Calculated properties

According to ωB97X-D3(BJ), the reaction of Al(C<sub>2</sub>H<sub>5</sub>)F<sub>2</sub> with HF to form AlF<sub>3</sub> and C<sub>2</sub>H<sub>6</sub> in the gas phase has a length of the new aluminum–fluorine bond in the first reaction product of 1.64 Å, a MBO(Al–F) for the new bond in the first product of 1.15, a Hirshfeld stockholder charge on the first product's aluminum atom of 0.86 e, a r_H–C (new bond in product 2) of 1.10 Å and a Mayer bond order of the second product's new hydrogen–carbon bond of 0.98.
According to ωB97X-D3(BJ), the ligand redistribution RuH<sub>2</sub>(O)F<sub>2</sub>(g) + AlH<sub>3</sub>(g) → RuH<sub>3</sub>(O)F(g) + AlH<sub>2</sub>F(g) has a r_Al–F (new bond in product 2) of 1.66 Å, a Mayer bond order of the second product's new aluminum–fluorine bond of 1.08 and a Hirshfeld charge on Al in the second product of 0.61 e.
According to ωB97X-D3(BJ), the ligand redistribution Al(C<sub>2</sub>H<sub>5</sub>)F<sub>2</sub>(g) + Zn(C<sub>2</sub>H<sub>5</sub>)<sub>2</sub>(g) → Al(C<sub>2</sub>H<sub>5</sub>)<sub>2</sub>F(g) + Zn(C<sub>2</sub>H<sub>5</sub>)F(g) has a d(Al-F) for the reacting bond of reactant 1 of 1.65 Å, a MBO(Al–F) for the reacting bond in the first reactant of 1.10, an Al Hirshfeld charge (first reactant) of 0.72 e, a reacting Zn-C bond distance in reactant 2 of 1.96 Å, a Mayer bond order of the reacting Zn-C bond in the second reactant of 0.97 and a q(Zn) (Hirshfeld, second reactant) of 0.48 e.
At the ωB97X-V level, the post-reaction complex for the gas-phase ligand metathesis WH(O)F<sub>3</sub> + AlH<sub>3</sub> → WH<sub>2</sub>(O)F<sub>2</sub> + AlH<sub>2</sub>F (singlet) shows a separation of the aluminum and fluorine atoms between which the reaction forms a bond of 1.65 Å and a Mayer bond order of the new Al–F bond made by the reaction of 1.11.
According to ωB97X-V, the first-order saddle point on the gas-phase ligand-exchange pathway from Mo(CH<sub>3</sub>)F<sub>5</sub> + Al(CH<sub>3</sub>)<sub>3</sub> to Mo(CH<sub>3</sub>)<sub>2</sub>F<sub>4</sub> + Al(CH<sub>3</sub>)<sub>2</sub>F (singlet path) has an incipient Al–F bond distance of 1.94 Å and an Al–F Mayer bond order (forming bond) of 0.34.
According to ωB97X-D3(BJ), the product complex of the gas-phase ligand exchange GaF3 + Al(N(CH3)2)3 → Ga(N(CH3)2)F2 + Al(N(CH3)2)2F (singlet) has a separation of the aluminum and fluorine atoms between which the reaction forms a bond of 1.67 Å and a Mayer bond order of the new Al–F bond made by the reaction of 1.11.
At the ωB97X-D3(BJ) level, the gas-phase ligand exchange PtH2F4 + AlH3 → PtH3F3 + AlH2F shows a r_Al–F (new bond in product 2) of 1.66 Å, a Mayer bond order of the second product's new aluminum–fluorine bond of 1.08 and a Hirshfeld charge on Al in the second product of 0.61 e.